1. Nb3TiO6 (R-3, no. 148): first-order quasi-harmonic phonons in HSE06 (with r2SCAN's k-mesh correction) volume at 300 K with vibrations by HSE06 13.03 Å³ per atom, share of the positive part of the expansion at 300 K that modes with a negative Grüneisen parameter cancel, by HSE06 1 %